Formula, Symmetry, Case, Method, Remark, Result
Nb-Co-Pd compound NbCoPd4, Amm2, -, r2SCAN, -, volume per atom 14.7 Å3/atom
NiIr2O5, Cm, -, r2SCAN+U, the magnetic order is undecided, net magnetic moment μ 0.00 μ_B/atom
indium boride InB, C2/m, -, "the learned potential PET-MAD, at its own relaxed structure and not DFT's", -, equilibrium volume predicted by a machine-learned interatomic potential 18.62 Å3/atom; MLFF-predicted E_form after MLFF relaxation 0.218 eV per atom; machine-learned force field energy above the hull of competing phases at MLFF-optimised geometries 218 meV atom⁻¹
La4Co5Ru, C2/m, -, r2SCAN, -, G 16 GPa; Young's modulus E 44 GPa
Be2PCl, I-42d, -, diffusion Monte Carlo on cohesion (with LDA's fixed nodes), -, cohesive energy E_coh from diffusion quantum Monte Carlo 3.54 eV per atom
tantalum silver silicide Ta3AgSi, Pc, -, r2SCAN, -, net magnetic moment μ 0.00 μ_B/atom
gallium oxide GaO, Pnnm, -, r2SCAN+rVV10, -, incompressibility 38 GPa
tungsten rhenium carbide WRe3C2, P3m1, -, r2SCAN, -, volume per atom 11.7 Å3/atom
potassium lithium tin nitride K4LiSn2N3, P31m, -, r2SCAN, -, net magnetic moment μ 0.00 μ_B/atom
ScSiO2N, Pna21, -, r2SCAN, -, G 125 GPa; Young's modulus E 301 GPa
Li6NI3, Fm-3m, -, HSE06, -, calculated E_g^dir 3.68 eV
PaBN, Cmcm, -, r2SCAN, -, volume per atom 12.1 Å3/atom
scandium vanadium oxide ScVO4, P2/c, -, r2SCAN, -, G 44 GPa; Young's modulus E 121 GPa
YNiZn4, Cccm, -, r2SCAN, -, density 7.17 g cm⁻³; energy relative to competing phases 30 meV atom⁻¹; cohesive energy per atom 2.80 eV per atom; total DOS at the Fermi energy 0.48 per eV per atom
cobalt vanadium oxide Co2VO5, Pnnm, -, a test of r2SCAN+U's magnetic order (no splitting calculated), not an altermagnet, mean altermagnetic spin-splitting energy calculated with the HSE06 hybrid functional 0.000 eV
lanthanum copper oxide La3CuO5, P21/m, -, r2SCAN, -, calculated band-gap energy 2.99 eV
Ge4As2S, R-3m, -, r2SCAN+rVV10, -, net magnetic moment μ 0.00 μ_B/atom
Ti3Se, Pm-3n, -, r2SCAN, -, G 35 GPa; Young's modulus E 96 GPa
copper tin oxide Cu3SnO5, P1, -, HSE06+D3, -, calculated E_g^dir 3.35 eV; density 6.53 g cm⁻³
Fe2O(AsO4), Pnma, -, r2SCAN+U, -, G 42 GPa; Young's modulus E 113 GPa
Ti-Mo-Fe compound Ti5Mo3Fe11, P-6m2, "double counting: fixed, bands: pbesol, kelvin: 600", "PBEsol+DMFT at 600 K with a fixed double counting, paramagnetic", -, "DMFT spectral gap in the paramagnetic state 0.0 eV; m*/m_band (DMFT) 1.90; linear specific-heat coefficient γ (DMFT, per f.u.) 175.4 mJ/(mol K²); maximum persistent local magnetic moment along one axis in the paramagnetic state (DMFT) 0.85 μB; maximum instantaneous local moment along a single axis (DMFT) 1.99 μB"
ordered GeSe0.8S0.2, Cm, -, r2SCAN+rVV10, -, volume per atom 22.5 Å3/atom
francium platinum antimonide Fr2PtSb2, Cmcm, -, r2SCAN, -, volume per atom 41.9 Å3/atom
Cu2CTe3, P21/m, -, "PET-MAD, harmonic, on a structure that the potential relaxed and DFT didn't", -, "frequency of the softest zone-centre optic mode with a machine-learning interatomic potential (negative when imaginary) 7 1/cm; MLIP highest zone-center phonon frequency without the non-analytical correction 1611 1/cm; lowest phonon frequency at cell-doubling wavevectors from a machine-learning potential (negative if imaginary) 3 1/cm; largest imaginary phonon frequency from a machine-learning potential (given as negative, 0 if none) 0 1/cm; MLIP maximum phonon frequency 1636 1/cm; MLIP-predicted mean phonon wavenumber 240 1/cm"